Simulation summary

Compound & Space group & Functional & Cell volume per atom [Å^3/atom] \\
\hline
orthorhombic Ca3PtZn2 intermetallic & Pnma, no. 62 & r²SCAN & 25.9 \\